Calculated properties

Q: What does detailed balance with unit sticking on optB88-vdW//rev-vdW-DF2 give for surface-bound SiCl3CH2CHCH2 on silicon-terminated NiSi2(111) (remark: the same calculation in rev-vdW-DF2 missed its lab check on binding energies)?
A: The desorption rate constant at 200 °C, log10(k/s⁻¹) is 6.4, the desorption rate constant at 300 °C, log10(k/s⁻¹) is 8.6 and the desorption rate constant at 400 °C, log10(k/s⁻¹) is 10.1.

Q: What does detailed balance with unit sticking on rev-vdW-DF2 give for BF3* on Ir(111) (remark: this method missed its lab check on binding energies)?
A: The desorption rate constant at 200 °C, log10(k/s⁻¹) is 12.8, the desorption rate constant at 300 °C, log10(k/s⁻¹) is 13.0 and the desorption rate constant at 400 °C, log10(k/s⁻¹) is 13.1.

Task: estimate the detailed balance with unit sticking on rev-vdW-DF2 result for Al(N(CH3)2)I2 adsorbed on Al-terminated θ-CuAl2(001) (remark: this method missed its lab check on binding energies).
Answer: desorption rate constant at 200 °C, log10(k/s⁻¹) -6.2, desorption rate constant at 300 °C, log10(k/s⁻¹) -1.9 and desorption rate constant at 400 °C, log10(k/s⁻¹) 1.1

Task: estimate the detailed balance with unit sticking on optB88-vdW//rev-vdW-DF2 result for N(CH3)3 adsorbed on Mo(110) (remark: the same calculation in rev-vdW-DF2 missed its lab check on binding energies).
Answer: desorption rate constant at 200 °C, log10(k/s⁻¹) 4.2, desorption rate constant at 300 °C, log10(k/s⁻¹) 6.3 and desorption rate constant at 400 °C, log10(k/s⁻¹) 7.8

Q: What does detailed balance with unit sticking on optB88-vdW//rev-vdW-DF2 give for Al(N(CH3)2)2(EtCp) adsorbed on Al/Ni-terminated NiAl(110) (remark: the same calculation in rev-vdW-DF2 missed its lab check on binding energies)?
A: The desorption rate constant at 200 °C, log10(k/s⁻¹) is -7.0, the desorption rate constant at 300 °C, log10(k/s⁻¹) is -2.1 and the desorption rate constant at 400 °C, log10(k/s⁻¹) is 1.3.

Task: estimate the detailed balance with unit sticking on optB88-vdW//rev-vdW-DF2 result for SiCl4* on Rh(111) (remark: the same calculation in rev-vdW-DF2 missed its lab check on binding energies).
Answer: desorption rate constant at 200 °C, log10(k/s⁻¹) 9.2, desorption rate constant at 300 °C, log10(k/s⁻¹) 10.2 and desorption rate constant at 400 °C, log10(k/s⁻¹) 10.9

Task: estimate the detailed balance with unit sticking on RPBE//rev-vdW-DF2 result for Si-terminated hexagonal MoSi2(10-11) with adsorbed SiO (remark: the same calculation in rev-vdW-DF2 missed its lab check on binding energies).
Answer: desorption rate constant at 200 °C, log10(k/s⁻¹) -4.1, desorption rate constant at 300 °C, log10(k/s⁻¹) -0.5 and desorption rate constant at 400 °C, log10(k/s⁻¹) 2.0

Task: estimate the detailed balance with unit sticking on rev-vdW-DF2 result for the CH3NH2/HfSi(210) adsorption system (Si-terminated surface, crystal axes chosen so that b < c < a) (remark: this method missed its lab check on binding energies).
Answer: desorption rate constant at 200 °C, log10(k/s⁻¹) 1.5, desorption rate constant at 300 °C, log10(k/s⁻¹) 4.0 and desorption rate constant at 400 °C, log10(k/s⁻¹) 5.8

Q: What does detailed balance with unit sticking on r2SCAN+rVV10//rev-vdW-DF2 give for the Ta(N(CH3)2)5 adsorbate on the Si-terminated TaSi2(10-12) slab (remark: the same calculation in rev-vdW-DF2 missed its lab check on binding energies)?
A: The desorption rate constant at 200 °C, log10(k/s⁻¹) is 8.2, the desorption rate constant at 300 °C, log10(k/s⁻¹) is 9.9 and the desorption rate constant at 400 °C, log10(k/s⁻¹) is 11.1.

Task: estimate the detailed balance with unit sticking on optB88-vdW//rev-vdW-DF2 result for NO adsorbed on Al-terminated γ-TiAl(110) (remark: the same calculation in rev-vdW-DF2 missed its lab check on binding energies).
Answer: desorption rate constant at 200 °C, log10(k/s⁻¹) -24.3, desorption rate constant at 300 °C, log10(k/s⁻¹) -17.1 and desorption rate constant at 400 °C, log10(k/s⁻¹) -12.0

Q: What does detailed balance with unit sticking on optB88-vdW//rev-vdW-DF2 give for CH3CN adsorbed on the Al/Co termination of CoAl(110) (remark: the same calculation in rev-vdW-DF2 missed its lab check on binding energies)?
A: The desorption rate constant at 200 °C, log10(k/s⁻¹) is -4.2, the desorption rate constant at 300 °C, log10(k/s⁻¹) is -0.5 and the desorption rate constant at 400 °C, log10(k/s⁻¹) is 2.1.

Q: What does detailed balance with unit sticking on optB88-vdW//rev-vdW-DF2 give for HCHO adsorbed on Co/Si-terminated CoSi2(110) (remark: the same calculation in rev-vdW-DF2 missed its lab check on binding energies)?
A: The desorption rate constant at 200 °C, log10(k/s⁻¹) is -3.4, the desorption rate constant at 300 °C, log10(k/s⁻¹) is 0.1 and the desorption rate constant at 400 °C, log10(k/s⁻¹) is 2.6.

Task: estimate the detailed balance with unit sticking on r2SCAN+rVV10//rev-vdW-DF2 result for Ru(PhEt)(chd) adsorbed on Ru(10-15) (PhEt: ethylbenzene, chd: 1,3-cyclohexadiene) (remark: the same calculation in rev-vdW-DF2 missed its lab check on binding energies; a bond is so stretched that an adsorbate may be little more than its pieces; some starts fell apart, so it may be short-lived).
Answer: desorption rate constant at 200 °C, log10(k/s⁻¹) -47.9, desorption rate constant at 300 °C, log10(k/s⁻¹) -36.2 and desorption rate constant at 400 °C, log10(k/s⁻¹) -28.1

Task: estimate the detailed balance with unit sticking on r2SCAN+rVV10//rev-vdW-DF2 result for the surface species SiCl3N(C(CH3)(NCH3))(CH3) on mixed-terminated (Ni/Si) NiSi(111) (remark: the same calculation in rev-vdW-DF2 missed its lab check on binding energies; a lower, chelated state may have been missed).
Answer: desorption rate constant at 200 °C, log10(k/s⁻¹) 5.2, desorption rate constant at 300 °C, log10(k/s⁻¹) 7.8 and desorption rate constant at 400 °C, log10(k/s⁻¹) 9.6

Q: What does detailed balance with unit sticking on r2SCAN+rVV10//rev-vdW-DF2 give for cyclo[C(CH2)CHCHCHCH]/PtSi(011), Si-terminated (axes b < a < c) (remark: the same calculation in rev-vdW-DF2 missed its lab check on binding energies)?
A: The desorption rate constant at 200 °C, log10(k/s⁻¹) is -15.8, the desorption rate constant at 300 °C, log10(k/s⁻¹) is -9.9 and the desorption rate constant at 400 °C, log10(k/s⁻¹) is -5.8.

Task: estimate the detailed balance with unit sticking on optB88-vdW//rev-vdW-DF2 result for SiCl4* on Si-terminated C54-TiSi2(111) (remark: the same calculation in rev-vdW-DF2 missed its lab check on binding energies).
Answer: desorption rate constant at 200 °C, log10(k/s⁻¹) 11.1, desorption rate constant at 300 °C, log10(k/s⁻¹) 11.8 and desorption rate constant at 400 °C, log10(k/s⁻¹) 12.2

Task: estimate the detailed balance with unit sticking on rev-vdW-DF2 result for surface-bound SiH4 on silicon-terminated NbSi2(10-12) (remark: this method missed its lab check on binding energies; some starts fell apart, so it may be short-lived).
Answer: desorption rate constant at 200 °C, log10(k/s⁻¹) 7.3, desorption rate constant at 300 °C, log10(k/s⁻¹) 8.8 and desorption rate constant at 400 °C, log10(k/s⁻¹) 9.9

Task: estimate the detailed balance with unit sticking on r2SCAN+rVV10//rev-vdW-DF2 result for C6H6 adsorbed on Mo/N-terminated β-Mo2N(001) (remark: the same calculation in rev-vdW-DF2 missed its lab check on binding energies).
Answer: desorption rate constant at 200 °C, log10(k/s⁻¹) -13.4, desorption rate constant at 300 °C, log10(k/s⁻¹) -8.1 and desorption rate constant at 400 °C, log10(k/s⁻¹) -4.4

Q: What does detailed balance with unit sticking on r2SCAN+rVV10//rev-vdW-DF2 give for WOI2 adsorbed on W(110) (remark: the same calculation in rev-vdW-DF2 missed its lab check on binding energies; some starts fell apart, so it may be short-lived)?
A: The desorption rate constant at 200 °C, log10(k/s⁻¹) is -48.9, the desorption rate constant at 300 °C, log10(k/s⁻¹) is -37.1 and the desorption rate constant at 400 °C, log10(k/s⁻¹) is -28.8.

Q: What does detailed balance with unit sticking on rev-vdW-DF2 give for Ru(EtCp)2 adsorbed on Al-terminated RuAl(100) (remark: this method missed its lab check on binding energies)?
A: The desorption rate constant at 200 °C, log10(k/s⁻¹) is 10.1, the desorption rate constant at 300 °C, log10(k/s⁻¹) is 11.3 and the desorption rate constant at 400 °C, log10(k/s⁻¹) is 12.2.

Task: estimate the detailed balance with unit sticking on optB88-vdW//rev-vdW-DF2 result for the CH2CH2CH2CH2CH2CH2 ring adsorbed on Cu(111) (remark: the same calculation in rev-vdW-DF2 missed its lab check on binding energies).
Answer: desorption rate constant at 200 °C, log10(k/s⁻¹) 8.7, desorption rate constant at 300 °C, log10(k/s⁻¹) 9.8 and desorption rate constant at 400 °C, log10(k/s⁻¹) 10.5

Q: What does detailed balance with unit sticking on optB88-vdW//rev-vdW-DF2 give for the HN(CH3)2/TiSi(210) adsorption system (Si-terminated surface, crystal axes chosen so that b < c < a) (remark: the same calculation in rev-vdW-DF2 missed its lab check on binding energies)?
A: The desorption rate constant at 200 °C, log10(k/s⁻¹) is 2.4, the desorption rate constant at 300 °C, log10(k/s⁻¹) is 4.9 and the desorption rate constant at 400 °C, log10(k/s⁻¹) is 6.6.

Q: What does detailed balance with unit sticking on r2SCAN+rVV10//rev-vdW-DF2 give for AlH2(2,4-pentanedionate) on Al3Sc(111) with Al/Sc termination (acac: acetylacetonate) (remark: the same calculation in rev-vdW-DF2 missed its lab check on binding energies)?
A: The desorption rate constant at 200 °C, log10(k/s⁻¹) is -0.4, the desorption rate constant at 300 °C, log10(k/s⁻¹) is 3.1 and the desorption rate constant at 400 °C, log10(k/s⁻¹) is 5.5.

Q: What does detailed balance with unit sticking on rev-vdW-DF2 give for surface-bound SiBr3CH3 on silicon-terminated tetragonal WSi2(112) (remark: this method missed its lab check on binding energies)?
A: The desorption rate constant at 200 °C, log10(k/s⁻¹) is 12.0, the desorption rate constant at 300 °C, log10(k/s⁻¹) is 12.7 and the desorption rate constant at 400 °C, log10(k/s⁻¹) is 13.2.